First-principles data

With phonons alone in r²SCAN, at 300 K, we obtain for L12 LuAl<sub>3</sub> an electron λ<sub>mfp</sub> (300 K, r2SCAN) of 20.3 nm.
With phonons alone in r²SCAN, at 300 K, we obtain for Ir<sub>2</sub>ZnAl (No. 225) an electron λ<sub>mfp</sub> (300 K, r2SCAN) of 40.8 nm.
Calculations on BaSnH (No. 63) with phonons alone in r²SCAN, at 300 K yield an electron λ<sub>mfp</sub> (300 K, r2SCAN) of 5.1 nm.
With phonons alone in r²SCAN, at 300 K, we obtain for CsCl-type TiRu an electron λ<sub>mfp</sub> (300 K, r2SCAN) of 37.7 nm.
With phonons alone in r²SCAN, at 300 K, we obtain for NiAs-type platinum monobismuthide an electron λ<sub>mfp</sub> (300 K, r2SCAN) of 9.0 nm.
Calculations on Li<sub>2</sub>YSn (No. 225) with phonons alone in r²SCAN, at 300 K yield an electron λ<sub>mfp</sub> (300 K, r2SCAN) of 4.9 nm.
With phonons alone in r²SCAN, at 300 K, we obtain for ThCo<sub>2</sub>Be<sub>2</sub> (No. 139) an electron λ<sub>mfp</sub> (300 K, r2SCAN) of 7.0 nm.
With phonons alone in r²SCAN, at 300 K, we obtain for Li2RhSi (F-43m) an electron λ<sub>mfp</sub> (300 K, r2SCAN) of 7.7 nm.
Calculations on NaMg<sub>2</sub>Pd<sub>2</sub>Pt (No. 123) with phonons alone in r²SCAN, at 300 K yield an electron λ<sub>mfp</sub> (300 K, r2SCAN) of 38.2 nm.
With phonons alone in r²SCAN, at 300 K, we obtain for LiCa<sub>2</sub>Mg<sub>3</sub> (No. 194) an electron λ<sub>mfp</sub> (300 K, r2SCAN) of 12.5 nm.
With phonons alone in r²SCAN, at 300 K, we obtain for Mg<sub>2</sub>IrSi (No. 194) an electron λ<sub>mfp</sub> (300 K, r2SCAN) of 24.0 nm.
Calculations on LaZnGa<sub>3</sub> (No. 119) with phonons alone in r²SCAN, at 300 K yield an electron λ<sub>mfp</sub> (300 K, r2SCAN) of 9.3 nm.
With phonons alone in r²SCAN, at 300 K, we obtain for YbNiH<sub>3</sub> (No. 221) an electron λ<sub>mfp</sub> (300 K, r2SCAN) of 28.3 nm.
Calculations on LiPt<sub>2</sub>In (No. 139) with phonons alone in r²SCAN, at 300 K yield an electron λ<sub>mfp</sub> (300 K, r2SCAN) of 26.5 nm.
Calculations on Hf<sub>2</sub>Al<sub>3</sub> (No. 43) with phonons alone in r²SCAN, at 300 K yield an electron λ<sub>mfp</sub> (300 K, r2SCAN) of 6.4 nm.
With phonons alone in r²SCAN, at 300 K, we obtain for WCoP<sub>2</sub> (No. 194) an electron λ<sub>mfp</sub> (300 K, r2SCAN) of 5.0 nm.
With phonons alone in r²SCAN, at 300 K, we obtain for SrNi<sub>2</sub>Ge (No. 194) an electron λ<sub>mfp</sub> (300 K, r2SCAN) of 9.7 nm.
With phonons alone in r²SCAN, at 300 K, we obtain for LaIr2 (Fd-3m) an electron λ<sub>mfp</sub> (300 K, r2SCAN) of 6.4 nm.
Calculations on La<sub>2</sub>Al<sub>2</sub>I (No. 194) with phonons alone in r²SCAN, at 300 K yield an electron λ<sub>mfp</sub> (300 K, r2SCAN) of 9.3 nm.
Calculations on LiMgNiSb (No. 216) with phonons alone in r²SCAN, at 300 K yield an electron λ<sub>mfp</sub> (300 K, r2SCAN) of 26.1 nm.
Calculations on YRu<sub>2</sub>Si<sub>2</sub> (No. 139) with phonons alone in r²SCAN, at 300 K yield an electron λ<sub>mfp</sub> (300 K, r2SCAN) of 9.1 nm.
With phonons alone in r²SCAN, at 300 K, we obtain for Pt<sub>2</sub>BeSi<sub>3</sub> (No. 115) an electron λ<sub>mfp</sub> (300 K, r2SCAN) of 5.6 nm.
With phonons alone in r²SCAN, at 300 K, we obtain for Li<sub>2</sub>PdP (No. 160) an electron λ<sub>mfp</sub> (300 K, r2SCAN) of 5.9 nm.
With phonons alone in r²SCAN, at 300 K, we obtain for LaSn (No. 63) an electron λ<sub>mfp</sub> (300 K, r2SCAN) of 4.7 nm.
Calculations on ordered Mg<sub>0.4</sub>Zn<sub>0.6</sub>Pd (No. 65) with phonons alone in r²SCAN, at 300 K yield an electron λ<sub>mfp</sub> (300 K, r2SCAN) of 29.6 nm.
With phonons alone in r²SCAN, at 300 K, we obtain for gamma-titanium monohydride (No. 131) an electron λ<sub>mfp</sub> (300 K, r2SCAN) of 5.1 nm.
With phonons alone in r²SCAN, at 300 K, we obtain for Sr3Al2Si2 (Immm) an electron λ<sub>mfp</sub> (300 K, r2SCAN) of 8.5 nm.
Calculations on Y2PPo (R-3m) with phonons alone in r²SCAN, at 300 K yield an electron λ<sub>mfp</sub> (300 K, r2SCAN) of 6.9 nm.
Calculations on CaCo<sub>2</sub>B<sub>2</sub> (No. 139) with phonons alone in r²SCAN, at 300 K yield an electron λ<sub>mfp</sub> (300 K, r2SCAN) of 21.8 nm.
Calculations on BaOs2P2 (I4/mmm) with phonons alone in r²SCAN, at 300 K yield an electron λ<sub>mfp</sub> (300 K, r2SCAN) of 8.5 nm.
Calculations on delta′-niobium mononitride (No. 194) with phonons alone in r²SCAN, at 300 K yield an electron λ<sub>mfp</sub> (300 K, r2SCAN) of 15.6 nm.
Calculations on NaPb<sub>3</sub> (No. 221) with phonons alone in r²SCAN, at 300 K yield an electron λ<sub>mfp</sub> (300 K, r2SCAN) of 3.8 nm.